Calculated properties

At the ωB97M-V/SMD//B3LYP-D4 level, the aqueous cleavage of the Si-O bond of Si(OSiH3)(CH3)2-OSiH3 (a cluster model of a low-k organosilicate) by OH⁻ with N(CH3)4⁺ (3 further explicit waters, etchant at 1 mol/L, its parts already together, associative path) (remark: this method missed its lab check) shows a ΔG(separated reactants → reactant complex) at 25 °C of 27.1 kJ mol⁻¹, a free energy of the Si–O bond-forming transition state TS1 relative to the isolated reactants at 25 °C of 57.3 kJ mol⁻¹, a Gibbs free energy change for forming the intermediate adduct from the separated reactants at 25 °C of 32.8 kJ mol⁻¹, a ΔG(isolated reactants → transition state 2) for cleavage of the Si–O bond at 25 °C of 44.8 kJ mol⁻¹ and a G_rel of the product complex (25 °C, reference: infinitely separated reactants) of -6.6 kJ mol⁻¹.
At the HSE06 level, substitutional W on the Al site (W_Al) in aluminum nitride (charge +1, spin 1, about C3v symmetry, nucleus: Al with 4 N at 1.89 to 1.91 Å, 3.26 Å from the atom with the most spin, mean of 3 alike) (remark: the isotropic part lacks core polarization) shows an isotropic component of the aluminum-27 hyperfine interaction of 9.52 MHz and an axial part b of the aluminum-27 hyperfine interaction (A∥ = A_iso + 2b) of 1.00 MHz.
According to ωB97M-V//r2SCAN+rVV10, the reaction Al(CH3CN)2* + 3 F* → Al vacancy + AlF3(CH3CN)2(g) at a top Al atom (originally bonded to 6 F) on alpha-AlF3 (01-12), 6-fold coordinated site (surface area of 1.92 nm² per cell) (remark: not checked against measurements; a state may be metastable) has an E_des of the etch product of 5.01 eV.
At the r2SCAN with a full core hole level, an O atom (neighbours Ga at 1.81 Å (which has 4 O), Zn at 1.90 Å (4 O), Zn at 1.92 Å (4 O)) in InGaZnO4 in a low-density amorphous state at 4.75 g/cm³ (quenched sample no. 5, free of defects, convolved with a 1 eV broadening function, energies calibrated on the observed peak of ZnO) (remark: not checked against measurements; a learned potential made the glass) shows an O K-edge absorption cross section at the 1st of 2 peaks of 1.41 Mb and an oxygen K-edge photoabsorption cross section at peak 2 of 2 of 0.48 Mb.
According to rev-vdW-DF2//r2SCAN+rVV10, the reaction O-SnI3* + H2O → O-SnI2(OH)* + HI (co-reactant's ligand exchange; following O-H* + SnI4 → O-SnI3* + HI; the grafted Sn is bonded to one O of the surface) on α-cristobalite SiO2(101) with 4.9 single silanols per nm² (1.63 nm² cell) (remark: not checked against measurements) has a binding energy of the reactant to the surface (negative if bound) of -0.70 eV, an energy of the separated products relative to the separated reactants of 0.66 eV, a reaction energy from isolated reactants to adsorbed products (before desorption) of 0.26 eV and an energy cost of releasing the product molecule from the surface into the gas phase of 0.40 eV.
At the level of a mean-field microkinetic model on optB88-vdW//rev-vdW-DF2 (worse than guessing on published processes), thermal ALD of CuAl2 on Al/Cu-terminated θ-CuAl2(101) from [Cu(Me-amd)]2, then AlH(CH3)2 (doses: 10 Pa for 2 s then 100 Pa for 10 s, with 5 s purges, Me-amd: N,N'-dimethylacetamidinate) (remark: this model missed its lab check; growth from the precursor alone may be false; the precursor already loosens a ligand as it lands; the model has no sink for the precursor's carbon, so any that stays limits growth; saturation is unsure, as dense layers rebuild the surface; the cycles deposit an excess of the co-reactant's metal, off the film's composition, with solid AlN favoured; the co-reactant alone keeps depositing its own metal) shows a net GPC (Al, 200 °C) of 5600 atoms/nm² and a net GPC (Cu, 200 °C) of 3.0 atoms/nm².
At the HISS level, the Si vacancy near the interface of an Al2O3 layer on 4H-SiC(0001) (Al2O3/4H-SiC(0001) (Si-face), interface 1, depth 0.8 Å in the 4H-SiC, coordinated by 3 C + 1 O) (remark: one site in one model; a metastable level in HSE06; the defect moves or rebonds away from this site; a broken-symmetry spin state; the same calculation in HSE06 missed its lab check) shows a trap energy E_T − E_V for the +1/0 transition, with E_V of 4H-SiC of 2.61 eV.
At the r2SCAN with HSE06 band edges level, substitutional vanadium on the Ga site in ordered Ga0.75Al0.25P (P-43m) (ordered alloy, under the most favorable growth conditions for the defect, Δμ_V = -1.02 eV and Δμ_Ga = -0.22 eV relative to the elemental phases) (remark: the defect may not keep this charge in a larger cell; not checked against measurements) shows an E_f(q = +2, E_F = E_VBM) of 1.71 eV.
According to G0W0@ωB97X-D3(BJ)//ωB97X-D3(BJ), gaseous SiH2(OH2) (name: aquadihydridosilicon) has a BE of occupied level 1 (levels counted from the highest, degeneracies grouped) of 8.2 eV, a BE of occupied level 2 (levels counted from the highest, degeneracies grouped) of 11.1 eV, a BE of occupied level 3 (levels counted from the highest, degeneracies grouped) of 14.3 eV, a BE of occupied level 4 (levels counted from the highest, degeneracies grouped) of 16.0 eV and a BE of occupied level 5 (levels counted from the highest, degeneracies grouped) of 18.3 eV.
According to PBEsol on HSE06 geometries, interstitial H (charge -2; spin moment 1 μB; 4.5 Å into the amorphous Hf0.5Zr0.5O2 from the interface; nearest its centre are H at 0.0 Å, Zr at 1.9 Å and Hf at 2.2 Å) in a stack of Hf0.5Zr0.5O2 on SiO2 (both amorphous) (remark: atoms' shifts narrowly missed their lab check; one small model of the interface; includes a wider rearrangement of the stack) has an initial-state Zr 3d binding energy shift due to the defect, for a single atom 3.5 Å from the defect centre of -0.82 eV, an initial-state O 1s binding energy shift due to the defect, for a single atom 3.6 Å from the defect centre of -0.01 eV and an initial-state Zr 3d binding energy shift due to the defect, for a single atom 3.7 Å from the defect centre of -0.27 eV.
At the transition-state theory on r2SCAN+rVV10 level, one H2 molecule in a-Sc2O3 (remark: not checked against measurements; a learned potential made the glass; for the intact gas, which may also react with the glass; uncertain by an order of magnitude or more; a real film may be far more permeable; in some cells the top is approximate, as no saddle converged, or a lower path may be missing) shows a decadic logarithm of the gas permeability coefficient in mol/(m s Pa), low-concentration limit, 25 °C, median of 5 model cells of -49.5, a decadic logarithm of the gas permeability coefficient in mol/(m s Pa), low-concentration limit, 200 °C, median of 5 model cells of -36.3 and a decadic logarithm of the gas permeability coefficient in mol/(m s Pa), low-concentration limit, 400 °C, median of 5 model cells of -29.7.
At the HISS level, Si_2O≡Si dangling bond near the Si(001)/Al2O3 interface (0.6 Å into the Si from interface 2, the lower (001) face of Si against Al2O3, total charge 0, reaction: Si• + HCl → Si-Cl + H) (remark: one path at one site in one model; the released atom ends up bonded, not free; an end point may not be fully relaxed; more than one step, with one saddle converged; not checked against measurements) shows a forward reaction barrier of 0.07 eV and a barrier height for the reverse reaction of 1.40 eV.
At the HSE06 level, substitutional Rh on the Mg site (Rh_Mg) in ordered Mg0.5Zn0.5Se (P-4m2) (alloy with ordered site occupancies) shows a photoluminescence linewidth at 300 K for recombination of a valence-band hole with the defect in charge state -1 of 0.35 eV.
At the r2SCAN+rVV10//rev-vdW-DF2 level, Cl elimination from adsorbed SiH2Cl2 to adsorbed SiH2Cl on Si-terminated CoSi2(111) already carrying 9.0 Cl/nm² (in-plane cell area 1.12 nm²) (remark: not checked against measurements; the surface itself rearranges; the layer rearranges into a higher form than its reference, and a lower one may exist; may include a further rebuilding of the surface) shows a Δ_rE for separately adsorbed species of 1.55 eV.
At the rev-vdW-DF2 level, Al(CH3)3 on CH3-precovered Rh(211) (7.5 CH3/nm²) (in-plane cell area 1.07 nm²) (remark: an adsorbed state may be short-lived; it may split as it lands) shows an aluminum–carbon bond length in the adsorbate of 1.97 Å.
According to transition-state theory with Eckart tunneling on ωB97M-V//ωB97X-D3(BJ), the gas-phase ligand exchange BCl3 + Si(CH3)3(N(CH3)2) → BCl2N(CH3)2 + SiCl(CH3)3 (remark: not checked against measurements; overstated, as the saddle lies below the reactants) has a log10(k_∞/cm³ molecule⁻¹ s⁻¹) at 100 °C of -17.0, a log10(k_∞/cm³ molecule⁻¹ s⁻¹) at 200 °C of -16.9, a log10(k_∞/cm³ molecule⁻¹ s⁻¹) at 300 °C of -16.8 and a log10(k_∞/cm³ molecule⁻¹ s⁻¹) at 400 °C of -16.7.
According to r2SCAN+rVV10, HCl-dosed m-WO3(001), initially clean, at an uptake of 5.5 HCl nm⁻² (surface area of 1.08 nm² per cell) (remark: from a provisional projection) has an average ICOHP of the H-O bonds for added H coordinated to 1 O of -8.09 eV and an average H–O ICOBI of added H atoms coordinated to 1 O of 0.64.
According to RPBE on r2SCAN+rVV10 geometries, single Re atom on S-deficient freestanding monolayer 1T-TiS2, with a closest pair of S atoms removed from the top and bottom surfaces (remark: the same calculation in r2SCAN+rVV10 missed its lab check; includes a lasting relaxation of the sheet; the empty opening is metastable) has a saddle-point energy for permeation relative to the free atom of -3.42 eV and an energy of the penetration transition state referenced to the adatom on the pristine sheet of 0.89 eV.
According to r2SCAN ΔSCF, an O atom (neighbours Zn at 2.05 Å (which has 4 O), In at 2.09 Å (4 O), In at 2.11 Å (5 O); 2.55 Å from the defect) at an O vacancy holding two H (charge 0; as two H on metals; the missing O was bonded to 2 In and 1 Zn; nearest metals Zn at 1.8 Å, In at 1.9 Å, In at 2.4 Å, In at 3.1 Å and Zn at 3.6 Å) in a-InZnO (In:Zn = 1:2) (remark: not checked against measurements; a learned potential made the glass) has a core-electron binding energy shift ΔCEBE of O 1s from the O mean in the defect-free film of 0.36 eV.
At the ωB97M-V/C-PCM//B3LYP-D4 level, the aqueous oxidation of the Si-Si bond of Si(OSiH3)(SiH3)2-SiH3 (a cluster model of silicon under its native oxide) by HO2⁻ (1 M etchant, +3 explicit H2O, multi-step oxidation) (remark: this method missed its lab check; the change with temperature is unreliable) shows a common logarithm of the transition-state theory (TST) rate per bond per second in 1 molar etchant at 80 °C of 8.5.
At the r2SCAN-D4//ωB97X-D3(BJ) level, the encounter complex of Ru(CO)3 and PH3 en route to the oxidative-addition product RuH(PH2)(CO)3 in the gas phase (multiplicity = 1) (remark: not checked against measurements) shows an enthalpy relative to the separated reactants at 298 K of -162.5 kJ mol⁻¹.
According to HSE06 on r2SCAN geometries, an In atom (bonded to 6 O; 3.36 Å from the defect) at interstitial H (charge +1; as a hydroxyl; nearest metals In at 2.6 Å, In at 2.6 Å, In at 3.0 Å, In at 3.4 Å and In at 3.4 Å) in amorphous In-Ga oxide (In:Ga = 1:1) (remark: such values missed their lab check, which had only other elements; a learned potential made the glass; the sign means little, as η is near 1) has a ¹¹⁵In quadrupolar coupling constant C_Q of 151 MHz.
According to LAK on r2SCAN geometries, a Zn atom (bonded to 4 O; 2.86 Å from the defect) at interstitial H (charge -1; as H on metal; nearest metals Ga at 1.6 Å, Zn at 2.9 Å, Zn at 3.1 Å, Ga at 3.2 Å and Zn at 3.4 Å) in a-GaZnO (Ga:Zn = 1:2) (remark: such values missed their lab check; a learned potential made the glass; usually not the lowest form at this charge) has an electric quadrupole interaction constant C_Q(⁶⁷Zn) of 23.0 MHz.
According to LAK on r2SCAN geometries, ZnO (P63mc) with Tl on 6.25% of the Zn sites (2.6×10²¹ cm⁻³) (periodic array of neutral dopants, at the undoped r2SCAN lattice, no spin-orbit coupling) (remark: the same calculation in HSE06 missed its lab check) has a rigid-band blue shift of the absorption edge of the undoped host at the same electron density of 1.965 eV, an optical effective mass of the undoped host in the rigid-band approximation at the same electron concentration of 0.579 m_0 and a ħω_p (unscreened, undoped host in the RBA, equal electron density) of 2.51 eV.